First-principles data

Ta4Nb2Ga3C3 [C2/c, monoclinic]; r2SCAN; field gradient Vzz (Nb): 3.55 ×10²¹ V/m²; field gradient's asymmetry (Nb): 0.10; quadrupole coupling size (Nb): 27.5 MHz; highest NQR line (Nb): 4.57 MHz
ReB2-type RuB2 [P63/mmc]; r2SCAN; states at the Fermi level per eV per atom of its element (Ru 4d): 0.73; states at the Fermi level per eV per atom of its element (B 2p): 0.12
K6Po2O [P-3m1, trigonal]; r2SCAN + SOC; valence spin splitting: 0.00 meV; valence spin splitting coefficient α: 0.00 eV Å; conduction spin splitting: 0.00 meV; conduction spin splitting coefficient α: 0.00 eV Å
C4H4O4 [Pc, monoclinic]; r2SCAN+rVV10; electron density of states mass: 3.6 m_e; effective density of conduction states at 300 K: 1.7e+20 per cm³; distance to the next conduction band: 0.08 eV; hole mass: 2.2 m_e; hole density of states mass: 4.9 m_e; effective density of valence states at 300 K: 2.7e+20 per cm³
YNi4Au8 [I4/mmm, tetragonal]; r2SCAN; nearest neighbours (Ni–Au): 2.61 Å; nearest neighbours (Y–Au): 2.97 Å
BiCuPtSe3 [P212121, orthorhombic]; r2SCAN + SOC; r2SCAN gap with the coupling: 0.29 eV
HgNbI6 [C2/m, monoclinic]; r2SCAN+rVV10; electron mass within layers: 1.4 m_e; electron density of states mass: 2.4 m_e; effective density of conduction states at 300 K: 9.2e+19 per cm³; distance to the next conduction band of its spin: 0.09 eV; hole mass: 0.92 m_e; hole mass within layers: 0.67 m_e
C10H6Ag2N10O6 [C2/c, monoclinic]; r2SCAN+rVV10; mean Bader charge (Ag): 0.73 e; mean Bader charge (C): 0.67 e; mean Bader charge (O): -0.57 e; mean Bader charge (N): -0.57 e; mean Bader charge (H): 0.15 e